Computed values

Task: estimate the PBE result for monoclinic ordered In0.8Ga0.2Sb (Cm) (biaxially strained by -1.2% in the (001) plane).
Answer: distance from In to its farthest first-shell neighbor 2.869 Å and lattice strain Δd/d0 of the (001) planes 1.016 %